Calculated properties

## (0001) rhombohedral Ti₂Pd₂Sn surface (space group R3̄m), 4.7 Å film
WC results
net moment: 0.29 μB per atom

## LiCl2 (space group P-1), (100) surface, 14.0 Å film
SG4 results
remark: doubtful: it includes the strain energy of another functional's geometry
surface energy: 0.09 J/m²

## rhombohedral Sn₄S₆SeTe (space group R3m), neutral Te_S center (site 1 of 2), 24-atom cell, from the pure elements
r2SCAN results
defect formation energy: 0.84 eV

## monoclinic SnSi₆ (space group C2/m)
PBEsol results
calculated gap between filled and empty levels: 0.046 eV

## CdGa2SnO6 (space group C2/c), Sb substituting for Sn, 1 in 4
PET-OMat-S (machine-learned potential) results
substitution energy: 0.99 eV

## Sn3Ge5 (space group Cm), Sb substituting for Sn (site 3 of 3), 1 in 12
PET-OMAD-S (machine-learned potential) results
substitution energy: 0.31 eV

## orthorhombic In₂Ga₃As₄Sb (space group F222), Mg_In center, 1 in 6
BEEF-vdW results
substitution energy: -0.37 eV

## orthorhombic Ca₅Zn₂Al (space group Fmmm)
r2SCAN results
density of states within about 0.4 eV of the Fermi level: 0.759 states/eV per atom

## tetragonal Si₄C (space group I4₁/amd), P_Si center (next to 2 C), 1 in 40
GFN1-xTB (tight binding) results
density of states within about 0.4 eV of the Fermi level: 0.133 states/eV per atom

## TaNb2Mo3 (space group P4/mmm), Ti substituting for Nb, 1 in 8
r²SCAN+SOC results
remark: doubtful: it includes the strain energy of another functional's geometry
substitution energy: 0.18 eV

## cubic Ba₂ScPbO₆ (space group Fm3̄m)
HSE06 results
remark: doubtful: the average over energy may be far from the value at the Fermi level itself, and can even change the other way
density of states within about 0.4 eV of the Fermi level: 0.659 states/eV per atom

## (100) tetragonal SrMgZnGa₂ surface (space group I4̄m2), 8.7 Å film
PBEsol results
density of states within about 0.2 eV of the Fermi level: 0.504 states/eV per atom